clean Ge(111)-(2×2) adatom reconstruction, reaction SnH4(g) → SnH3* + H* (dissociative adsorption; SnH3 goes to the Ge rest atom and H to the Ge adatom) at an adatom and the nearest rest atom (bare Ge and bare Ge), surface supercell of 1.66 nm² | rev-vdW-DF2//r2SCAN+rVV10 (remark: r2SCAN+rVV10 missed its lab check on barriers; a barrierless path may exist; a lower path may exist) | activation barrier (from the adsorbed state): 0.53 eV | transition-state energy (relative to the separated reactants): 0.25 eV | reverse barrier: 1.19 eV | overall barrier (largest rise from any state to a later one): 0.53 eV
BN [F-43m], C on N's site next to interstitial H, charge -1, spin 1/2, about Cs symmetry, nucleus: N with 4 B at 1.54 to 1.58 Å, 3.65 Å from the atom with the most spin | PBEsol on HSE06 geometries (remark: this charge is never the stable one) | isotropic ¹⁴N hyperfine coupling a: 19.2 MHz | axial ¹⁴N hyperfine coupling b (A∥ = a + 2b): 0.48 MHz | quadrupole coupling eQVzz/h of ¹⁴N: -0.33 MHz | net spin on the atom (in its Voronoi cell): 0.014 electrons
a-InGaZnO<sub>4</sub>, initially bare, after adding HF at 3.4 nm⁻², recoil ejection of F from the surface, F knocked outward at 0° to the surface normal, starting 0.90 Å below the highest atom, 1 F-In bond to the substrate, 1.16 nm² supercell at 0 K | r2SCAN meta-GGA (remark: not checked against measurements; a learned potential made the glass) | frozen-atom removal energy (to take neutral F far away with every atom frozen): 5.29 eV
Zr [P6<sub>3</sub>/mmc], diffusion of interstitial Cr | optB86b-vdW on r2SCAN geometries | magnetic moment of Cr (in the lowest state): 0 μB
MgO [Fm-3m], complex of a Li dopant on a Mg site and a Ti dopant on a Mg site, most favourable atomic arrangement for each defect charge | DD-r2SCAN (remark: not checked against measurements) | transition level above valence band (+1/0): 4.31 eV | pressure coefficient of the transition level's height above the valence band (+1/0): 6 meV/GPa | pressure coefficient of the transition level's depth below the conduction band (+1/0): 59 meV/GPa
α-quartz O<sub>2</sub>Si [P3<sub>2</sub>21], complex of an Al dopant on a Si site and H in an interstitial position, spin state with total moment 1 μB for defect charge +1 and 0 μB for defect charge 0 | DD-r2SCAN | mass-weighted displacement ΔQ between the charge states (+1/0): 1.99 amu^½ Å | largest displacement of an atom between the charge states (+1/0): 0.17 Å
SiH<sub>2</sub>Cl<sub>2</sub>/NiSi(111) adsorption system (Ni/Si-terminated, 2.6 PF<sub>3</sub>/nm² preadsorbed), A = 1.16 nm² | rev-vdW-DF2 | net Bader charge on the adsorbate: 0.01 e | work function change on adsorption: 0.06 eV | highest harmonic wavenumber of the adsorbate: 2222 cm-1
monoclinic HfO<sub>2</sub>, complex of a C dopant on an O site and a Lu dopant on a Hf site, charge +2, spin 1/2, on the O site with 3 Hf at a mean 2.08 Å, about C1 symmetry, nucleus: O with 4 Hf at 2.12 to 2.28 Å, 2.56 Å from the atom with the most spin | HSE06 hybrid DFT | isotropic ¹⁷O hyperfine coupling a: -9.38 MHz | axial ¹⁷O hyperfine coupling b (A∥ = a + 2b): -2.72 MHz | quadrupole coupling eQVzz/h of ¹⁷O: -1.12 MHz | field-gradient asymmetry η: 0.59 | net spin on the atom (in its Voronoi cell): 0.021 electrons | net s spin on the atom (in its PAW sphere): 0.001 electrons
unmodified tantalum (110), ordered monolayer of the thiol C11H22S (R-SH → RS* + ½ H2, R = undec-10-enyl), molecular coverage 4.35 nm⁻², 1 per periodic cell | BEEF-vdW on rev-vdW-DF2 geometries (remark: this kind of calculation missed its lab check; such changes were mostly too negative) | change in work function on coating: -2.00 eV
β-Ga2O3 [C2/m], Li on Ga's site next to Zr on Ga's site, in its lowest form at each charge | HSE06 hybrid DFT (remark: the supercell may bias an open shell's anisotropy; not checked against measurements) | lowest principal value of the elastic dipole (positive if it expands the crystal) (charge +1, Fermi level at the valence band top): 9.6 eV | middle principal value of the elastic dipole (positive if it expands the crystal) (charge +1, Fermi level at the valence band top): 12.4 eV | highest principal value of the elastic dipole (positive if it expands the crystal) (charge +1, Fermi level at the valence band top): 13.6 eV
4H-SiC [P63mc], interstitial Cr, in the lowest form on its migration path | r2SCAN meta-GGA (remark: not checked against measurements) | relaxation volume (charge +1, Fermi level at the valence band top): 8.2 Å³ | relaxation volume (charge +1, Fermi level at the conduction band bottom): 8.6 Å³
surface reaction RuCl2(CO)3_ads → RuCl(CO)3_ads + Cl_ads on Ru(0001) with 23.6 × 10¹⁴ cm⁻² of preadsorbed B, surface cell area 1.02 nm² | rev-vdW-DF2 (remark: this method missed its lab check on clean surfaces' barriers; the layer has a lower arrangement that the search missed; the saddle has no imaginary mode on a rigid slab; the search may have missed a lower arrangement of the layer; further bonds break past the saddle) | energy of the transition state relative to the gas-phase reactant: -2.34 eV | energy of the transition state less that on the clean surface, both relative to the gas: 2.47 eV
wurtzite AlN [P6<sub>3</sub>mc], complex of a Hf dopant on an Al site and a Zn dopant on an Al site, charge 0, atom: Hf with 4 N at 2.00 to 2.04 Å, part of the defect | HSE06 ΔSCF on r2SCAN geometries (remark: such values missed their lab check, which had only other elements; the frozen core may make Hf's shifts 10 to 20% too large) | core-level Hf 4f binding-energy shift (relative to Hf on Al's site at charge +1): -0.68 eV
individual Co atom on an uncovered GaAs(110) substrate | HSE06//r2SCAN+rVV10 (remark: the same calculation in r2SCAN+rVV10 missed its lab check on barriers; the adatom is metastable, as it's lower once it enters or rearranges the surface; it may sink or react before it hops; it lies within the top layers, so is no ordinary adatom; the saddle lies beneath the surface) | hopping diffusion barrier in the second easiest direction: 0.930 eV
Ge (Fd-3m) with Mn on 1.56% of the Ge sites (6.8×10²⁰ cm⁻³), periodic array of neutral dopants, at the undoped r2SCAN lattice, no spin-orbit coupling, conduction band edge taken at L | TASK on r2SCAN geometries (remark: not checked against measurements; its carriers are neither clearly free nor bound) | energy of the conduction valley at Γ relative to the band edge (undoped host): -0.077 eV | change on doping in the energy of the conduction valley at Γ relative to the band edge: 0.027 eV | energy of the conduction valley at 0.81 of the way from Γ to X relative to the band edge (undoped host): 0.439 eV | change on doping in the energy of the conduction valley at 0.81 of the way from Γ to X relative to the band edge: -0.062 eV
tetragonal (P42/nmc) ZrO2, clamped to the polar phase's (011) plane at 0% biaxial strain, in its own lowest orientation | HSE06 on r2SCAN+rVV10 geometries (remark: not checked against measurements) | highest filled level relative to the polar Pca21 film's (aligned at the anions): -0.19 eV | lowest empty level relative to the polar Pca21 film's (aligned at the anions): 0.04 eV
reaction Rh(EtCp)(cod)* → Rh(cod)* + (EtCp)* on Rh(111) precovered with 5.7 CO per nm², 1.57 nm² cell, cod: 1,5-cyclooctadiene | rev-vdW-DF2 (remark: this method missed its lab check on clean surfaces' barriers; the saddle is mainly another motion than the bond's breaking) | activation barrier from the adsorbed reactant: 0.30 eV
hydroxylated α-Al<sub>2</sub>O<sub>3</sub>(0001) (15.3 bridging OH/nm²), O atom (in a molecule with no bond to the surface; bonded to C and Si; accepting 2 H bonds from O) of intact adsorbed SiMe3(OEt), θ = 0.73 nm⁻² | HSE06 ΔSCF on r2SCAN+rVV10 geometries (remark: its lab check passed, but had no case like this) | core-level O 1s binding energy (from the vacuum level of the adsorbate-free surface, calibrated to one measured line): 536.77 eV | core-level O 1s binding-energy shift (relative to the substrate's own line): 2.61 eV
beta-N<sub>4</sub>Si<sub>3</sub>, complex of a C dopant on a Si site and a Ti dopant on a Si site, most favourable atomic arrangement for each defect charge | DD-r2SCAN (remark: not checked against measurements) | relaxation volume (charge 0): -4.4 Å³ | slope of the formation energy with tensile biaxial strain in the (001) plane (charge 0): 145 meV/% | slope of the formation energy with tensile strain under uniaxial stress along [100] (charge 0, minimum over orientations): -41 meV/% | slope of the formation energy with tensile strain under uniaxial stress along [100] (charge 0, maximum over orientations): 87 meV/%
In-Ga-Zn oxide (amorphous, 1:3:2 metal atomic ratio), In atom (neighbours O at 2.08, 2.09, 2.10, 2.17, 2.38 and 2.39 Å; nearest metal Zn at 2.94 Å; 2.59 Å from the defect) at interstitial H (charge +1; as a hydroxyl; nearest metals Zn at 2.3 Å, In at 2.6 Å, Ga at 2.8 Å, Zn at 2.9 Å and Ga at 2.9 Å) | HSE06 ΔSCF on r2SCAN geometries (remark: not checked against measurements; a learned potential made the glass; includes a lasting rearrangement of the glass; without the cell's charged background, about 0.2 eV higher per unit of positive charge) | core-level In 3d binding-energy shift (relative to its element's mean in the defect-free film): -0.10 eV
first intermediate in the aqueous oxidation of the Si-H bond of SiH(OH)2-H by peracetic acid, 3 further explicit waters, etchant at 1 mol/L, multistep oxidation; at this point: adduct | B3LYP-D4/C-PCM | Si-H distance (bond to the leaving group): 1.480 Å
(100) surface of α-PbO2-type (Pbcn) TiO2, in H2O at Δμ = -1.0 eV (reference: free H2O molecule at 0 K), lowest-γ termination found | r2SCAN+rVV10 (remark: this method missed its lab check) | surface energy: 1.34 J/m²
a bilayer of SnSSe (Se-Sn-S from the bottom) on SnS2 midway between AbC AcB and AbC BaC stacking, sites lettered from the bottom, anions in capitals, strained to a common lattice | optB86b-vdW (remark: not checked against measurements) | electrostatic potential step (vacuum above minus below): -256.9 mV
Al<sub>2</sub>AsSb [P-4m2], Mn in an interstitial position, ordered alloy | r2SCAN+rVV10 | Bader charge of the Mn atom (defect charge +2): 0.86 e | Bader charge of the Mn atom (defect charge +1): 0.51 e